LDA gives alpha-RbAlF4 [No. 127] a computed minimum vertical band gap of 7.401 eV.